Computed values

crystal, symmetry, method, result
MnAu8, I4/mmm, r²SCAN, magnitude of the Mn spin magnetic moment with spin-orbit coupling 4.37 μB
PPtSi, No. 61, r2SCAN + spin-orbit coupling, magnitude of the valence-band spin splitting 0.00 meV; VB spin-splitting coefficient α 0.00 eV Å; energy separation of the spin-split conduction bands 0.00 meV; spin-splitting parameter α of the conduction band 0.00 eV Å
C₁₄H₁₆MnN₂O₆, No. 14, r2SCAN+rVV10, in-plane effective mass of holes 26 m0; density-of-states mass m_d* for holes 12 m0; hole effective density of states (Nv) at room temperature 1.1e+21 cm^-3; energy separation to the next valence band of the same spin 0.00 eV; separation of the valence-band edges of the two spin channels 2.04 eV
Br₆Rb₂S, No. 225, r2SCAN+rVV10 shifted to the HSE06 gap, absorption coefficient at 589 nm from direct transitions 0.00 per μm; ideal solar conversion efficiency of a 0.5 micron thick PV cell without phonon-assisted absorption 12.7 %
ScTa6Cl18, R-3, r²SCAN, average Bader charge of Sc 2.03 e; average Bader charge of Ta 1.51 e; average Bader charge of Cl -0.62 e
Be₂F₈In₃Na, No. 164, r²SCAN, volume 15.0 Å³/atom
CaNi₅Sb₃, No. 63, r²SCAN, ΔE_f -0.33 eV atom⁻¹
BiCScY₂, No. 123, r²SCAN, Fermi-level density of states g(E_F) in the presence of SOC 0.61 per eV per atom